(210) PbPrNa surface in Pnma
functional: DFT (r2SCAN)
remark: 4f levels left out
VBM depth below vacuum: 3.56 eV